DFT results

[SOGGA11] fct CoPt, As replacing Pt, sublattice concentration 1/16: substitution energy E_sub = 0.3 eV
[DFT (r2SCAN)] ilmenite-type calcium tin oxide, Cu replacing Ca, sublattice concentration 1/8 (remark: doubtful: the run may have ended in a false, metastable or unconverged electronic or spin state): substitution energy E_sub = 6.7 eV
[hybrid DFT (HSE06)] hafnium titanium molybdenum silicide HfTi4Mo3Si8 (space group #25), In replacing Si (site 2 of 4), sublattice concentration 1/16 (remark: doubtful: it includes the strain energy of another functional's geometry): substitution energy E_sub = 1.2 eV
[DFT (PBEsol)] α-cristobalite germanium oxide, Pt replacing Ge, sublattice concentration 1/8: substitution energy E_sub = 6.0 eV